K₅AgO₂Se (P4/mmm) by r²SCAN+rVV10 => main component V_zz of the EFG tensor at Ag -26.1 ×10²¹ V/m², Ag quadrupolar asymmetry parameter η_Q 0.00, main component V_zz of the EFG tensor at O 8.76 ×10²¹ V/m², O quadrupolar asymmetry parameter η_Q 0.00, magnitude of C_Q(O) 5.42 MHz, highest O NQR frequency 1.63 MHz
intermetallic Sr₂CuAu₆Al (C2/m) by r2SCAN => interband ε_2 at 0.5 eV 73, interband ε_2 at 0.75 eV 44, interband ε_2 at 1 eV 34, interband ε_2 at 1.25 eV 24, interband ε_2 at 1.5 eV 20, interband ε_2 at 2 eV 14